First-principles data

| Formula | Case | Method | Remark | In-plane stress along the cell's 4.87 Å edge (of the equally strained bulk crystal, positive if tensile) [GPa] | In-plane stress perpendicular to the cell's 4.87 Å edge (of the equally strained bulk crystal, positive if tensile) [GPa] | In-plane shear stress magnitude along the cell's 4.87 Å edge (of the equally strained bulk crystal) [GPa] | Surface stress along the cell's 4.87 Å edge (positive if tensile) [N/m] | Surface stress perpendicular to the cell's 4.87 Å edge (positive if tensile) [N/m] | Magnitude of the shear surface stress along the cell's 4.87 Å edge [N/m] |
|---|---|---|---|---|---|---|---|---|---|
| freestanding AlN thin film with (11-20) orientation and 10 cation layers derived from the wurtzite structure (P63mc) | -2% equibiaxial strain, adsorbate-free | r2SCAN+rVV10 | not checked against measurements | -8.44 | -8.55 | 0.00 | 0.17 | 0.26 | 0.00 |